Calculated properties

## trigonal Ca4Pb6As6O24BrCl in P-3, #147
MS0 results
remark: doubtful: it includes the strain energy of another functional's geometry
formation energy: -1.84 eV per atom

## triclinic Sn3SbBi3 in P-1, #2
DFT-r2SCAN results
formation energy: 0.10 eV per atom

## TaW3SSe7 in Cm
HSE06+D3(BJ) results
formation energy: -0.74 eV per atom

## orthorhombic Cd3HgSe2Te2 in Amm2, #38
DFT-HSE06 results
formation energy: -0.57 eV per atom

## Ta4C2Se3S in Pm
OFR2 results
remark: doubtful: it includes the strain energy of another functional's geometry
formation energy: -0.93 eV per atom

## hexagonal CdLaPd in P-62m, #189
DFT-PBEsol results
formation energy: -0.67 eV per atom

## monoclinic Ga2Ge2O7 in C2/m, #12
DFT-r2SCAN results
formation energy: -1.86 eV per atom

## triclinic ZrTa3Si4C8 in P1, #1
optPBE-vdW results
remark: doubtful: it includes the strain energy of another functional's geometry
formation energy: -0.04 eV per atom

## orthorhombic Au2SnBi in Pmmn, #59
r²SCAN+SOC results
formation energy: -0.06 eV per atom

## tetragonal RbCaF3 (rubidium calcium fluoride) in P4/mbm, #127
DFT (LDA) results
formation energy: -3.85 eV per atom

## rhombohedral Ag3Cu4 in R3, #146
PET-OMAD-S (machine-learned potential) results
formation energy: 0.10 eV per atom

## monoclinic Sr6Hg4SnGe3 in C2, #5
DFT (LDA) results
remark: doubtful: it includes the strain energy of another functional's geometry
formation energy: -0.63 eV per atom